Calculated properties

crystal, system, method, remark, energetically favored charge state across the whole bandgap of monolayer (ML) WS2 [e]
an O vacancy near the interface of amorphous HfO2 on monolayer WS2, "5.2 Å into the amorphous HfO2 from interface 1, at a site bonded to 4 Hf", TASK, one site in one model; shallow levels aren't counted; includes a wider rearrangement of the stack; a lower structure may be missing, 2